DFT results

- α-cristobalite SiO2(101) with 4.9 single silanols per nm², band of the O-H stretch of weakly hydrogen-bonded OH bonded to Si (the higher in wavenumber of 2 such; one mode per cell) at the reacting site before the step Hf-O-H* + TiCl4 → Hf-O-TiCl3* + HCl (earlier: HfCl4 binds at O-H and loses Cl as HCl, then H2O replaces the grafted group's Cl with OH, releasing HCl (three times)), 1.6 nm² cell: DFT-PBEsol mean length of the stretching bonds 0.978 Å
- Si(100)-(2×1), with one OH and one H on each dimer, and every OH on the same side of the row, band of the symmetric Si-C stretch of CH3 bonded to Si (mixed with the symmetric Si-O stretch of O bonded to two Si; one mode per cell) at the reacting site after the step O-H* + SiMe3(NMe2) → O-SiMe3* + HNMe2, 1.2 nm² cell: DFT-PBEsol (remark: the product may have lower forms) mean length of the stretching bonds 1.866 Å